Calculated properties

When Cr at the Al position in Ni<sub>2</sub>Al<sub>3</sub> [P-3m1, No. 164] (lowest of the nonequivalent sites, elemental-reference or zero-vacancy-energy bounds for the rich limits, equilibrium with other compounds disregarded) is calculated with PBEsol on r2SCAN geometries (remark: not checked against measurements), the solution energy of Cr under Ni-rich conditions, relative to bulk Cr is 1.20 eV and the solution energy of Cr under Al-rich conditions, relative to bulk Cr is 2.23 eV.
We ran rev-vdW-DF2 on solid La2(C5H4Me)4(OiPr)2 (molecular crystal, space group P21/c, Z = 2 in the primitive cell, hypothetical structure based on the Y analogue) and found that its calculated density is 1.566 g/cc and its lattice parameter (unique axis) is 12.558 angstrom.
When the aqueous cleavage of the Si-As bond of SiH2(OH)-AsH2 (a cluster model of arsenic-doped silicon) by NH2O⁻ (3 further explicit waters, etchant at 1 mol/L, associative path) is calculated with ωB97M-V/C-PCM//B3LYP-D4 (remark: this method missed its lab check), the Gibbs energy change ΔG for forming the prereaction complex from the separated reactants at 25 °C is -30.4 kJ/mol, the Gibbs energy of activation Δ‡G for TS1 measured from the isolated reactants (formation of the Si-O bond, 25 °C) is 8.7 kJ/mol, the Gibbs free energy of the first intermediate (adduct) relative to the separated reactants at 25 °C is -14.1 kJ/mol, the Gibbs free energy of the second intermediate (bond cleaved, new group on the central atom) relative to the separated reactants at 25 °C is -51.1 kJ/mol, the G(TS3, H transfer) − G(isolated reactants) at 25 °C is -35.0 kJ/mol and the relative free energy of the product complex (PC) at 25 °C, with the sum of the isolated reactants set to zero is -76.2 kJ/mol.
When one impact of a neutral 75 eV Ar atom on clean Cu(111) surface (launched straight down at a 0 K slab, toward a spot 0.1 Å from the middle of the widest space between top atoms, on a line 1.36 Å from one top Cu and 1.47 Å from a second, depths counted down from the highest host atom, negative values lying above it) is calculated with r2SCAN molecular dynamics (remark: one trajectory, not a mean), the ΔE<sub>pot</sub> at 22.7 fs is 22.56 eV, the ΔE<sub>pot</sub> at 27.3 fs is 15.05 eV, the ΔE<sub>pot</sub> at 48.4 fs is 36.24 eV, the ΔE<sub>pot</sub> at 137.6 fs is 38.45 eV, the ΔE<sub>pot</sub> at 243 fs is 23.24 eV and the ΔE<sub>pot</sub> at 303.9 fs is 19.73 eV.
We ran ωB97M-V/SMD//B3LYP-D4 on the aqueous Sc(OH)<sub>2</sub>(H<sub>2</sub>O)-OSc(OH)<sub>2</sub>(H<sub>2</sub>O) + HF reaction (Sc–O cleavage, Sc<sub>2</sub>O<sub>3</sub> cluster model) (1 M etchant, 3 more waters treated explicitly, bond from the metal to the incoming group forms first) (remark: this method missed its lab check; includes the metal's uptake of water; the metal may hold too few waters; forms with a further bridge, which can be much lower, were left out) and found that its Gibbs energy change ΔG for forming the prereaction complex from the separated reactants at 25 °C is -93.3 kJ/mol, its Gibbs energy of activation Δ‡G for TS1 measured from the isolated reactants (formation of the Sc-F bond, 25 °C) is -75.2 kJ/mol, its relative free energy of the pre-cleavage intermediate carrying a new non-aqua ligand on the metal (25 °C, sum of isolated reactants set to zero) is -129.9 kJ/mol and its free energy of the second transition state (Sc–O bond breaking) relative to the isolated reactants at 25 °C is -87.0 kJ/mol.
When extra O atom at an interstitial site near the amorphous ZrO<sub>2</sub>/amorphous Al<sub>2</sub>O<sub>3</sub> interface (0.2 Å into amorphous Al<sub>2</sub>O<sub>3</sub> from interface 2, bonded to 1 Al + 1 O + 2 Zr at charge 0 and to 2 Al + 1 Zr at charge -2) is calculated with TASK (remark: one site in one model; a metastable level in HSE06; the defect moves or rebonds away from this site; not converged with the cell's size; its depth differs with its charge; the same calculation in HSE06 missed its lab check), the E<sub>t</sub> − E<sub>v</sub> (-1/-2), a-ZrO<sub>2</sub> is 1.11 eV.
We ran r2SCAN meta-GGA on Sn on Nb's site in ferroelectric LiNbO3 [R3c] and found that its QTAIM charge of the Sn atom with the defect in the +2 charge state is 2.60 e and its QTAIM charge of the Sn atom with the defect in the +1 charge state is 2.60 e.
When a Ga atom (bonded to 5 O at 1.85 to 2.16 Å) in amorphous oxide with a metal composition of In:Ga:Zn = 1:3:2 (non-defective cell, melt-quench realization 8) is calculated with HSE06 on r2SCAN geometries (remark: such values missed their lab check; a learned potential made the glass), the ⁷¹Ga quadrupole coupling constant (C_Q) is 17.0 MHz.
We ran r2SCAN+rVV10//rev-vdW-DF2 on the reaction Ti(CH3)Cl3* → TiCl3* + CH3* on Al-terminated γ-TiAl(110) precovered with 8.8 Cl per nm² (1.37 nm² of surface per periodic cell) (remark: the same calculation in rev-vdW-DF2 missed its lab check on clean surfaces' barriers; the layer has a lower arrangement that the search missed; the surface itself rearranges; counts from the reactant's rearranged layer; the top may be too high, as its layer is in a higher form than the reactant's; the search may have missed a lower arrangement of the layer; may include a further rebuilding of the surface; the layer is metastable; no saddle, and the path may rise further; the slab's lower magnetic state isn't used) and found that its top of the proposed energy profile, with the gas-phase reactant as the zero of energy is 1.22 eV.
We ran RPBE on r2SCAN geometries on Ga_Cu substitutional defect in amorphous Cu<sub>50</sub>Ta<sub>50</sub> (avg. over sites) (remark: not checked against measurements; a learned potential made the glass; only 2 sites gave a value; sites were chosen for an easy hop of the host's atom) and found that its solute–vacancy binding energy for an adjacent Cu vacancy (positive = attraction) is 0.16 eV and its hopping barrier to a neighbouring vacant Cu site is 0.52 eV.
When randomly distributed substitutional Hf on Si sites in NiSi [Pnma, No. 62] (concentration 6% on the silicon sublattice, 3.1 per 100 sites overall, frozen ions, orientationally averaged) is calculated with r2SCAN + Kubo-Greenwood on PBEsol geometries (remark: over 15% unsure, as the sampled cells differ; many defects may have changed form on relaxing), the ρ<sub>0</sub> is 63.6 μΩ-cm and the concentration-normalised residual resistivity of the defects is 20 μΩ cm per % of sites.
We ran RPBE at r2SCAN's lattice on Li at the Ga position neighboring N at the O position in β-Ga<sub>2</sub>O<sub>3</sub> (charge state +3, 4-fold coordinated Ga site and 3-fold coordinated O site, C1 symmetry) and found that its average distance between the defect N atom and 2 neighboring O atoms is 1.260 angstrom and its length of the shortest Li–O bond at the defect center is 1.744 angstrom.
We ran RPBE//r2SCAN+rVV10 on the reaction N-H* + Mn(iPr-amd)2 → N-Mn(iPr-amd)* + HiPr-amd (first ligand exchange; iPr-amd = N,N'-diisopropylacetamidinato) on β-Si3N4(0001) with 6.0 NH2 and 6.0 NH per nm² (1.50 nm² cell) (remark: not checked against measurements) and found that its E<sub>ads</sub> before reaction (negative = bound) is 1.51 eV, its reaction energy from separated reactants to separated products is 0.94 eV, its reaction energy at the most stable site found, from separated reactants to separated products is 1.16 eV, its reaction energy to the adsorbed product state, referenced to the separated reactants, before desorption is 2.16 eV and its E<sub>des</sub> (product) is -1.22 eV.
When the binding of C<sub>2</sub>H<sub>3</sub>O<sub>2</sub>⁻ to [Hg(C<sub>2</sub>H<sub>3</sub>O<sub>2</sub>)(H<sub>2</sub>O)<sub>3</sub>]⁺ in water to form [Hg(C<sub>2</sub>H<sub>3</sub>O<sub>2</sub>)<sub>2</sub>(H<sub>2</sub>O)<sub>2</sub>] and H<sub>2</sub>O (ligand, in any protonation state: acetate) is calculated with LC-ωPBE-D3(BJ)/SMD//B3LYP-D4 with no outer waters (remark: the same calculation in ωB97M-V/SMD missed its lab check; the method's mean absolute error on like measurements is 10.4 log units), the binding constant expressed as log10 K at 25 °C is 11.0.
We ran r2SCAN+rVV10 on the band of the symmetric N-C stretch of CH3 bonded to N (2 modes per cell) at the reacting site after the step O-SiMe3* + ZrCp(NMe2)3 → O-Zr(C5H5)(NMe2)2* + SiMe3(NMe2) (earlier: SiMe3(NMe2) binds at O-H and loses NMe2 as HNMe2) on hydroxylated α-cristobalite SiO<sub>2</sub>(101) (single silanols, 4.9 OH/nm²) (cell covering 1.6 square nanometres) (remark: the product may have lower forms) and found that its average bond length for the stretching mode is 1.456 angstrom and its k<sub>∥</sub> (Cartesian, interatomic, along the bond) is 19.3 eV/Å².
When a free-standing 1.08 nm thick (0001) film of Os [P63/mmc] (5 atomic layers, with 7.7 O atoms/nm² adsorbed in an ordered layer on the top face, 300 K, current along [11-20]) is calculated with r2SCAN meta-GGA (remark: not checked against measurements), the conductance per unit width in the ballistic limit is 14.5 G₀/nm, the Sharvin conductance per unit area is 1.04 ×10¹⁵ S/m², the ballistic conductance per unit area relative to bulk is 0.886, the conductivity relative to bulk at the same constant relaxation time is 0.618 and the ballistic conductance relative to the clean film along the same crystal direction is 0.662.
We ran BEEF-vdW on rev-vdW-DF2 geometries on an ordered monolayer of the carboxylic acid C7H6O2 (R-COOH → RCOO* + ½ H2, R = phenyl) on pristine RuAl(110) (molecules packed at 3.19 per nm², 2 to a cell) (remark: not checked against measurements; r2SCAN+rVV10's magnetism here may be an artefact) and found that its Φ<sub>bare</sub> is 4.91 eV.
When the reaction Ir(MeCp)(cod)* → Ir(MeCp)* + cod* on Ir(100) (cod: 1,5-cyclooctadiene) is calculated with r2SCAN+rVV10//rev-vdW-DF2 (remark: this method puts whole depositions too far uphill), the Δ<sub>r</sub>E for separately adsorbed species is -3.88 eV.
When V_N near the SiO<sub>2</sub>/GaN(1-100) interface (depth 3.3 Å in GaN from interface 1, 4 Ga nearest neighbours) is calculated with HSE06 hybrid DFT (remark: one site in one model; this method missed its lab check), the E<sub>t</sub> − E<sub>v</sub> (+1/0), a-SiO<sub>2</sub> is 3.92 eV, the depth of the (+1/0) defect level below the conduction band edge of amorphous SiO<sub>2</sub> is 3.55 eV, the 0/-1 trap level above the GaN valence band edge is 3.05 eV, the distance below the GaN CBM of the Fermi level at which charge states 0 and -1 have equal formation energy is 0.16 eV, the E<sub>t</sub> − E<sub>v</sub> (0/-1), a-SiO<sub>2</sub> is 3.95 eV and the depth of the (0/-1) defect level below the conduction band edge of amorphous SiO<sub>2</sub> is 3.53 eV.
When the reaction Rh(hfac)(CO)2* → Rh(CO)2* + hfac* on Rh(111) precovered with 2.5 CH3 per nm² (1.57 nm² cell, hfac: hexafluoroacetylacetonate) is calculated with rev-vdW-DF2 (remark: the barrier may be too high, as the path starts above the reactants' lowest state; the search may have missed a lower arrangement of the layer), the length of the breaking Rh-O bond in the transition state is 3.15 angstrom, the magnitude of the TS imaginary frequency with the slab atoms held fixed is 47 cm⁻¹, the q<sub>Bader</sub>(ads) at the TS is -1.29 e and the zero-point vibrational energy correction to the forward reaction barrier is -0.03 eV.
We ran ωB97X-D3(BJ) on the gas-phase reaction Hf(CH3)2Cp2 + HOSiH2OSiH2OH → Hf(OSiH2OSiH2OH)(CH3)2Cp + CpH (second reactant: a molecular model of a pair of neighbouring silanols; surface modeled: silica) (remark: the new group bends back onto the metal, which a surface may not allow) and found that its distance between the newly bonded H and O atoms in the first product is 0.96 angstrom and its Mayer bond order between the newly bonded H and O atoms in the first product is 0.90.
When the reaction Mo(PhMe)2* → Mo(cyclo[C(CH2)CHCHCHCHCH])(PhMe)* + H* on Mo(110) precovered with 9.1 NH per nm² (1.75 nm² of surface per periodic cell) is calculated with rev-vdW-DF2 (remark: the layer has a lower arrangement that the search missed; the barrier may be too high, as the path starts above the reactants' lowest state; the layer rearranges into a higher form than its reference, and a lower one may exist), the length of the breaking C-H bond in the transition state is 1.54 angstrom, the magnitude of the TS imaginary frequency with the slab atoms held fixed is 767 cm⁻¹, the q<sub>Bader</sub>(ads) at the TS is -1.12 e and the zero-point vibrational energy correction to the forward reaction barrier is -0.17 eV.
When thermal ALD of Ru on Ru(10-15) from Ru(Me-amd)2(CO)2, then O3 (doses: 10 Pa for 2 s then 100 Pa for 10 s, with 5 s purges, Me-amd: N,N'-dimethylacetamidinate) is calculated with a mean-field microkinetic model on RPBE//rev-vdW-DF2 (worse than guessing on published processes) (remark: this model missed its lab check; every site acts as a step edge in the model; the precursor already loosens a ligand as it lands; the model has no sink for the precursor's carbon, so any that stays limits growth; saturation is unsure, as dense layers rebuild the surface; self-limited growth; not yet steady), the net Ru deposition per ALD cycle at 200 °C is 9.9 atoms/nm².
We ran HSE06 hybrid DFT on O at the N position neighboring Si at the B position in h-BN (at the measured lattice, charge +1, spin 1/2, about Cs symmetry, nucleus: B with 2 N at 1.40 to 1.43 Å and 1 O at 1.47 Å, 2.68 Å from the atom with the most spin, mean of 2 alike) (remark: in a test radical the isotropic part was over 25% off the all-electron value) and found that its principal ¹¹B hyperfine coupling constant of smallest magnitude is 0.27 MHz, its intermediate-magnitude principal value of the ¹¹B hyperfine tensor is -1.70 MHz, its principal ¹¹B hyperfine coupling constant with the largest absolute value is -2.72 MHz and its core contribution to A<sub>iso</sub>(¹¹B) is -0.13 MHz.
When the amorphous phase of Ir<sub>35</sub>Ta<sub>65</sub> (melt-and-quench method) is calculated with r2SCAN on PBEsol geometries (remark: not fully relaxed; a learned potential made the glass), the density of states at the Fermi level is 0.70 states/(eV atom).
When layered hexagonal (held flat) Al0.75Sc0.25N with Be on 8.33% of the cation sites and O on 8.33% of the anion sites (stress-free, one quasi-random Al32Sc12Be4N44O4 cell) is calculated with r2SCAN+rVV10 (remark: not checked against measurements), the ΔE vs. wurtzite (B4) is 117.2 meV per formula unit.
When a free-standing (001) film of 6 cation layers cut from monoclinic (P21/c) Hf0.5Zr0.5O2 (Hf and Zr in alternate planes, 2×1 cell, bare, doped with 1 Zn for Hf and 1 O vacancy per 53 Å² cell, dopants in the second cation layer at the face with the lower vacuum level before doping) is calculated with r2SCAN on r2SCAN+rVV10 geometries (remark: not checked against measurements), the solution energy, taking up wurtzite ZnO and giving off monoclinic HfO<sub>2</sub> is 0.964 eV per Zn and the change in vacuum level difference upon doping (initially higher-E<sub>vac</sub> face minus initially lower-E<sub>vac</sub> face) is -0.51 eV.
When C on the Si site neighboring F at the C position in 4H-SiC (4H polytype, charge +2, spin 1/2, on the hexagonal site of Si and the quasi-cubic site of C, about Cs symmetry, nucleus: Si with 4 C at 1.88 to 1.93 Å, 3.03 Å from the atom with the most spin, mean of 2 alike) is calculated with HSE06 hybrid DFT (remark: the isotropic part lacks core polarization), the eigenvalue of A(²⁹Si) closest to zero is -27.9 MHz, the ²⁹Si principal hyperfine coupling constant (intermediate in magnitude) is -28.8 MHz and the largest-magnitude principal value of the ²⁹Si hyperfine tensor is -33.5 MHz.
When a Si dangling bond (backed by three C) near the interface of nitrided SiO2 on the polar faces of 4H-SiC (0.7 Å into the 4H-SiC from interface 1, the Si face, (0001), of 4H-SiC against nitrided SiO2, total charge 0, reaction: Si• + NH3 → Si-NH2 + H) is calculated with r2SCAN + transition-state theory with a kT/h prefactor (remark: one path at one site in one model; the bonds that change differ from those named; not checked against measurements), the log10(k<sub>reverse</sub> [s⁻¹]) at 125 °C, incl. ZPE is 8.8 and the log10(k<sub>reverse</sub> [s⁻¹]) at 400 °C, incl. ZPE is 10.7.
When Al at the Hf position neighboring interstitial Cu in monoclinic HfO<sub>2</sub> [P2<sub>1</sub>/c, No. 14] (charge +3, spin 1/2, about C1 symmetry, nucleus: O with 1 Al at 2.03 Å, 3 Hf at 2.22 to 2.70 Å and 1 Cu at 2.36 Å, 2.47 Å from the atom with the most spin) is calculated with HSE06 hybrid DFT, the isotropic hyperfine parameter a for ¹⁷O is -18.9 MHz, the ¹⁷O anisotropic hfi parameter (A∥ − a)/2 is -16.8 MHz, the quadrupolar coupling constant χ of oxygen-17 is -1.79 MHz, the asymmetry parameter η is 0.32, the spin-up minus spin-down electron count in the atom's Voronoi cell is 0.098 electrons and the s contribution to the site's PAW-sphere spin magnetisation is 0.003 electrons.
We ran r2SCAN meta-GGA on Se at the O position in anatase (TiO<sub>2</sub>) and found that its nearest-neighbour Se–O distance, charge state +4 is 1.78 angstrom and its Se displacement from the ideal lattice site, charge state +4 is 1.81 angstrom.
When PdSi [Pnma, No. 62] (MnP structure with b < a < c, sheared on the (001) plane in the [010] direction, remaining stresses relaxed to zero) is calculated with r2SCAN meta-GGA (remark: the structure may change to another form before the highest stress), the E<sub>strain</sub> at shear strain γ = 11.4% is 46.4 meV atom⁻¹, the E<sub>strain</sub> at shear strain γ = 12.2% is 52.4 meV atom⁻¹ and the E<sub>strain</sub> at shear strain γ = 14% is 63.7 meV atom⁻¹.